First-principles data

At the PBEsol level, NaAlSe$_{2}$ (P-3m1) shows a hole mass (harmonic mean over directions) of 0.525 m_e, a shear modulus (Hill average) of 30.82 GPa, a Young's modulus (Hill average) of 76.90 GPa, an elastic constant C11 of 111.5 GPa and an elastic constant C12 of 36.69 GPa.
According to GFN1-xTB (tight binding), GeSi$_{9}$ (R3m) has a hole mass (harmonic mean over directions) of 0.288 m_e.
At the r2SCAN+D3(BJ)-ATM level, KZrNO5 (C2/c) (remark: doubtful) shows a hole mass (harmonic mean over directions) of 2.285 m_e.
At the HSE06 level, InGa$_{2}$BAs$_{4}$ (Cm) shows a hole mass (harmonic mean over directions) of 0.121 m_e.